Computed values

La2MgZnN in P4/mmm
functional: SevenNet-l3i5 (machine-learned potential)
atomic volume: 23 A^3/atom

Ga2BaTe4 in Cccm, orthorhombic
functional: HSE06
atomic volume: 36 A^3/atom

ScIn3O6 in Pmn21
functional: evGW0@r2SCAN
computed band gap E_g: 2.8 eV

AgCoHf4 in P4/mmm, tetragonal
functional: r2SCAN
atomic volume: 19 A^3/atom

Si in Ia-3, -3% biaxial strain in the (001) plane, other dimensions held
functional: PET-OMat-S (machine-learned potential)
total energy per atom referenced to zero strain: 22.51 meV per atom
average in-plane stress (tensile positive): -6.918 GPa

AgCuBr6 in P312
functional: PBEsol
density of states within about 0.2 eV of the Fermi energy: 1.171 states/eV per atom
second-order elastic constant C11: 43.67 GPa
second-order elastic constant C12: 44.58 GPa
second-order elastic constant C13: 38.67 GPa
second-order elastic constant C33: 53.52 GPa
second-order elastic constant C44: 10.68 GPa

Nd6IrO12 in R-3
functional: PBEsol
remark: doubtful
maximum site-projected spin moment: 2.628 μ_B

Zn6CuMn in P4/mmm, tetragonal, +2% biaxial strain in the (001) plane
functional: HSE06
remark: without LO-TO splitting
highest phonon wavenumber at q = 0 (without LO–TO splitting): 203 cm-1

CuCo4Nb3 in I4/mmm, tetragonal, on the lattice of Nb3Ru4Cu
functional: MACE-MPA-0 (machine-learned potential)
remark: without LO-TO splitting
highest phonon wavenumber at q = 0 (without LO–TO splitting): 180 cm-1

Sr3InO in Pm-3m, +2% biaxial strain in the (001) plane, other dimensions held
functional: HSE03
computed band gap E_g: 0.0 eV

ordered Cd0.4Hg0.6S0.2Te0.8 in Cm, monoclinic
functional: r2SCAN
unit cell dimension a: 23.68 angstrom
b-axis lattice constant: 4.559 angstrom
lattice parameter c: 6.403 angstrom
ρ: 6.830 g/cc
⟨d_NN⟩: 2.723 angstrom
conventional unit-cell parameter β: 105.6 °

Sc3LaS4 in Pm-3m, cubic, -0.75% biaxial strain in the (001) plane
functional: PBEsol
remark: without LO-TO splitting
highest phonon wavenumber at q = 0 (without LO–TO splitting): 399 cm-1

Au2BaSiSe2Te2 in C2, monoclinic
functional: HSE12s
v_t (polycrystal): 1.165 km s⁻¹
Debye temperature from elastic constants: 123.6 K

Au4ScY3 in P4/mmm, tetragonal
functional: r2SCAN
ΔH_f: -0.9 eV atom⁻¹

V2HfO4 in Imma, orthorhombic
functional: PBEsol
v_L (polycrystal): 6.324 km s⁻¹
v_t (polycrystal): 2.973 km s⁻¹
Debye temperature from elastic constants: 463.1 K

Cd3S2Se in Imm2, orthorhombic
functional: LDA
computed band gap E_g: 0.7 eV

Pt2Ir3Gd in P6/mmm, hexagonal
functional: HSE06
v_t (polycrystal): 2.467 km s⁻¹
Debye temperature from elastic constants: 316.9 K

ordered In0.4Al0.6As in Imm2, orthorhombic
functional: PET-MAD-S 1.6 (machine-learned potential)
Debye temperature from elastic constants: 306.7 K

In3Ca in Pm-3m, cubic
functional: HSEsol
remark: without LO-TO splitting
highest phonon wavenumber at q = 0 (without LO–TO splitting): 191 cm-1

RhCaSi in P4/nmm, tetragonal
functional: SevenNet-0 (machine-learned potential)
bulk elastic modulus: 62 GPa

ordered Mg0.25Hg0.25Zn0.5S in P3m1, trigonal
functional: r2SCAN
ΔH_f: -0.9 eV atom⁻¹

ordered Li2Sn0.5Si0.5S3 in Cm, monoclinic
functional: r2SCAN
⟨d⟩ from the Li site to its 4 NNs: 2.456 angstrom

BiLi6Sb in Pmmn, orthorhombic, 2 + 2 superlattice
functional: PBEsol
atomic volume: 18 A^3/atom

Si3GeSn2 in I-4m2, tetragonal, +2% biaxial strain in the (001) plane
functional: PBEsol+SOC
total energy per atom referenced to zero strain: 6.545 meV per atom
average in-plane stress (tensile positive): 2.019 GPa